Q: What does DFT (PBEsol) give for Mg5PrY2 [I4/mmm]?
A: The formation energy is -0.05 eV per atom.

Task: estimate the DFT (PBEsol) result for cubic AuF6NiRb2 [Fm-3m].
Answer: formation energy -1.90 eV per atom

Task: estimate the MACE-MPA-0 (machine-learned potential) result for rock-salt PuSb.
Answer: formation energy -0.70 eV per atom
In experiments on it, the formation enthalpy is -150 kJ/mol (298 K).

Task: estimate the optPBE-vdW result for Cd4SeSTe2 [Aem2].
Answer: formation energy -0.54 eV per atom

Task: estimate the LAK result for Cd2GeO4 [I4/mmm] (remark: doubtful: it includes the strain energy of another functional's geometry).
Answer: formation energy -1.45 eV per atom

Q: What does r2SCAN+rVV10 give for tetragonal AgAlCu2Te4 [I-42m]?
A: The formation energy is -0.19 eV per atom.

Q: What does DFT (PBEsol) give for monoclinic AlAs5B2Ga2 [Cm] (Cm order with 50% unlike pairs)?
A: The formation energy is -0.08 eV per atom.

Task: estimate the SOGGA11 result for orthorhombic Cu2InMn6 [Immm] (remark: not the ground state; doubtful).
Answer: formation energy 0.19 eV per atom

Task: estimate the r2SCAN meta-GGA result for orthorhombic BaI2MgS2Sr [Cmmm].
Answer: formation energy -2.09 eV per atom

Q: What does r2SCAN meta-GGA give for Nb3Ru6AlNi2 [Immm]?
A: The formation energy is -0.26 eV per atom.

Q: What does r2SCAN+D3(BJ) give for trigonal BiGeI6K [P312] (remark: doubtful: it includes the strain energy of another functional's geometry)?
A: The formation energy is -0.94 eV per atom.

Q: What does mBEEF give for monoclinic Ba4I2OPt [P2/m] (remark: doubtful: it includes the strain energy of another functional's geometry)?
A: The formation energy is -1.71 eV per atom.

Task: estimate the r2SCAN meta-GGA result for Ge4SSeTe2 [P-4m2] (remark: doubtful: it includes the strain energy of another functional's geometry).
Answer: formation energy 0.14 eV per atom

Task: estimate the WC result for cubic Cr5MgS8 [F-43m] (remark: doubtful: it includes the strain energy of another functional's geometry).
Answer: formation energy -0.88 eV per atom

Task: estimate the rev-vdW-DF2 result for monoclinic ordered Sb2SSe1.5Te0.5 [Pm].
Answer: formation energy -0.23 eV per atom

Task: estimate the PET-OMAD-S (machine-learned potential) result for hexagonal Hf3PdSb2Zr3 [P-62m].
Answer: formation energy -0.63 eV per atom

Q: What does vdW-DF-cx give for orthorhombic Hf4Ir [Ibam] (remark: doubtful: it includes the strain energy of another functional's geometry)?
A: The formation energy is -0.28 eV per atom.

Q: What does mBEEF give for Pb2Zr3O8 [C2/m] (remark: doubtful: it includes the strain energy of another functional's geometry)?
A: The formation energy is -2.93 eV per atom.

Task: estimate the HSE06 hybrid DFT result for rhombohedral Co2La2Pb [R-3m].
Answer: formation energy 0.23 eV per atom

Q: What does r2SCAN meta-GGA give for SnGe4Se2Te3 [R3m] (remark: doubtful: it includes the strain energy of another functional's geometry)?
A: The formation energy is -0.09 eV per atom.

Task: estimate the r2SCAN+rVV10 result for monoclinic S4ScTa [P2/m] (remark: doubtful: it includes the strain energy of another functional's geometry).
Answer: formation energy -1.59 eV per atom

Task: estimate the DFT (PBEsol) result for tetragonal Au3Hf8Ni [P4/mmm].
Answer: formation energy -0.43 eV per atom

Q: What does r2SCAN meta-GGA give for tetragonal Al3Ce2Pt4Zn [P-4m2] (remark: doubtful: it includes the strain energy of another functional's geometry)?
A: The formation energy is -1.04 eV per atom.

Q: What does r2SCAN meta-GGA give for Pb3Cu2O5 [Immm]?
A: The formation energy is -0.92 eV per atom.

Q: What does N12 give for Al7N2P2As3 [Cm] (remark: doubtful: it includes the strain energy of another functional's geometry)?
A: The formation energy is -0.42 eV per atom.

Task: estimate the optB88-vdW result for orthorhombic Ge2Ni3SiTi3 [Imm2] (remark: doubtful: it includes the strain energy of another functional's geometry).
Answer: formation energy -0.71 eV per atom

Q: What does HSE06 hybrid DFT give for orthorhombic ordered Mg0.75Hg0.25Te0.25Se0.75 [Ima2]?
A: The formation energy is -1.05 eV per atom.

Task: estimate the RPA@PBEsol result for tetragonal CoInMn [I4mm] (remark: doubtful: it includes the strain energy of another functional's geometry).
Answer: formation energy -0.01 eV per atom

Task: estimate the vdW-DF3-opt1 result for cubic As2ClFH8 [F-43m].
Answer: formation energy -0.21 eV per atom

Q: What does r2SCAN meta-GGA give for tetragonal AgAl6Sn [P4/mmm]?
A: The formation energy is 0.15 eV per atom.

Task: estimate the PET-OMAD-S (machine-learned potential) result for monoclinic AuCaScSe3 [P21/m].
Answer: formation energy -1.37 eV per atom

Task: estimate the PET-OMat-S (machine-learned potential) result for monoclinic Ge2Mn5 [C2/c].
Answer: formation energy -0.04 eV per atom